Calculated properties

crystal & symmetry & functional & result \\
\hline
Cs$_4$U$_3$Si$_4$O$_{17}$ & Cm & HSE06 & theoretical electronic band gap 2.40 eV \\
Ba-Mg-Ag-Zn compound BaMg$_4$AgZn$_2$ & R$\bar{3}$m & r2SCAN & real part of the dielectric function at 633 nm -12; optical dielectric constant (imaginary part, 633 nm) 25 \\
In-Ga-Sn compound In$_{12}$Ga$_3$Sn & Pmmm & r2SCAN & perceptual lightness L* 96; a* 0.00; color parameter b* 0.00; C* 0.00 \\
barium cobalt nickel phosphide (BaCoNiP$_2$) & I$\bar{4}$m2 & r2SCAN & d(log moment)/d(log volume) 1.24; bulk modulus of elasticity 82.8 GPa \\
Mg-Rh-Ga compound Mg$_2$Rh$_2$Ga & P4/mbm & r2SCAN & perceptual lightness L* 78; a* -2; color parameter b* 3; C* 4 \\
PBr$_7$ & Pnma & r2SCAN+rVV10 & single-crystal elastic constant C44 4.8 GPa; single-crystal elastic constant C55 4.9 GPa; single-crystal elastic constant C66 3.6 GPa \\
potassium scandium oxide (KScO$_2$) & R$\bar{3}$m & r2SCAN & electron effective mass m* 0.83 m₀ \\
TlTc(SO$_4$)$_2$ & R$\bar{3}$ & r2SCAN shifted to the HSE06 gap & refractive index n (λ → ∞) 1.81; high-frequency dielectric constant ε$_∞$ 3.27; refractive index at 589 nm 1.85; long-wavelength Δn 0.029; birefringence at 589 nm 0.063; E$_{onset}$ (direct absorption, α = 1/μm) 2.43 eV \\
erbium cobalt germanide (Er$_2$CoGe$_2$) & C2/m & r2SCAN & nearest-neighbour Co–Ge distance 2.37 angstrom; nearest-neighbour Er–Ge distance 2.89 angstrom \\
C$_{18}$H$_{34}$N$_4$NiO$_{14}$ & P$\bar{1}$ & r2SCAN+rVV10 & formation enthalpy -0.60 eV/atom \\
Pd3Pt2Sn2 & C2/m & r2SCAN & average Bader volume per Pd atom 16.1 Å^3; average Bader volume per Pt atom 19.7 Å^3; average Bader volume per Sn atom 14.8 Å^3 \\
VMo$_2$Te$_4$Se$_2$ & P3m1 & HSE06 & theoretical electronic band gap 0.00 eV \\
BaAg$_2$SnTe$_3$S & P1 & r2SCAN+rVV10 & electron density-of-states effective mass 0.36 m₀; effective DOS N$_c$ (T = 300 K) 5.5e+18 cm⁻³; splitting between the lowest and second-lowest conduction bands 1.71 eV; hole effective mass 0.48 m₀; valence-band density-of-states effective mass 0.54 m₀; N$_v$ at 300 K 1e+19 cm⁻³ \\
Y2Cu4AuGa3 & P-4m2 & r2SCAN & number of electrons in occupied 4s states per Ga atom 1.3; occupied Ga 4s band center relative to the Fermi level -6.71 eV; number of electrons in occupied 4p states per Ga atom 2.7; occupied Ga 4p band center relative to the Fermi level -2.78 eV \\
strontium platinum vanadium oxide (SrPtV$_2$O$_8$) & P$\bar{3}$m1 & r2SCAN & number of electrons in occupied 5d states per Pt atom 7.4; Pt 5d-band center vs. VBM (occupied states) -4.00 eV; number of electrons in occupied 3d states per V atom 3.0; V 3d-band center vs. VBM (occupied states) -3.68 eV; number of electrons in occupied 2p states per O atom 4.9; O 2p-band center vs. VBM (occupied states) -2.97 eV \\
CoSc2IrO8 & Cmmm & r2SCAN+U & single-crystal elastic constant C44 40.7 GPa; single-crystal elastic constant C55 116 GPa; single-crystal elastic constant C66 25.2 GPa \\